DFT results

| Compound | Case | Theory | Remark | Segregation energy from a substitutional site in bulk RhAl (negative if bound) (most stable site) [eV] |
|---|---|---|---|---|
| Si-for-Rh substitution at the Σ5 (310)[001] symmetric tilt grain boundary in RhAl of CsCl type | 1 solute atom per 0.84 nm² | PBEsol | not checked against measurements; the solute relaxes over 1 Å off that site | -2.39 |